compound  case  functional  remark  principal ¹¹⁹Sn hyperfine coupling constant of smallest magnitude [MHz]  A(¹¹⁹Sn) principal value (middle in magnitude) [MHz]  largest-magnitude principal value of the ¹¹⁹Sn hyperfine tensor [MHz]
tetragonal rutile SnO2  Cd substitutional on Sn, charge 0, spin 1, about D2h symmetry, nucleus: Sn with 6 O at 2.06 Å, 7.07 Å from the atom with the most spin, mean of 2 alike  HSE06  the isotropic part lacks core polarization  21.7  26.4  26.7